Simulation summary

PBEsol with spin–orbit coupling + a Boltzmann-Landauer line model run on polycrystalline fcc Ir interconnect line with a 1 nm nonconducting liner, trench twice as deep as wide, 295 K, diffuse walls, grain length three times the conductor's width (remark: not checked against measurements; some of the line model's inputs missed their lab checks) finished: unit-length resistance of the line at a trench width of 12 nm = 418 Ω/μm
r2SCAN + a Boltzmann-Landauer line model run on polycrystalline CsCl-type RuAl line with an insulating liner 1 nm thick, trench twice as deep as wide, 295 K, diffuse walls, grain length a third of the conductor's width (remark: not checked against measurements; some of the line model's inputs missed their lab checks; the grain boundaries' resistance may not be converged; a grain boundary is taken without spin, though a magnetic state lies lower; another form of a grain boundary would change it) finished: unit-length resistance of the line at a trench width of 12 nm = 2410 Ω/μm